| Crystal | Case | Theory | Remark | Result |
|---|---|---|---|---|
| amorphous Ga2O3 | O atom (bonded to 3 Ga; 3.27 Å from the defect) at interstitial H (charge -1; as a hydroxyl; nearest metals Ga at 2.3 Å, Ga at 2.5 Å, Ga at 2.6 Å, Ga at 2.9 Å and Ga at 3.2 Å) | r²SCAN | such values missed their lab check; a learned potential made the glass; metals trap two of the electrons, and in HSE06 such forms are almost never as stable as charge +1; includes a lasting rearrangement of the glass | NQCC C_Q for ¹⁷O 5.82 MHz; η (EFG) 0.28 |
| β-Si3N4(0001) with 6.0 NH2 and 6.0 NH per nm² | etch step (*N)2(*NH)Ge(NH2) + HF(g) → (*N)2(*NH)GeF + NH3(g) (HF replacing NH2; Ge in place of the reacting Si atom), 1.50 nm² cell | r2SCAN+rVV10 | the saddle covers only a later part of the step | change in the slab's outward dipole per simulation cell on going from the unreacted surface to the saddle point -0.03 e Å |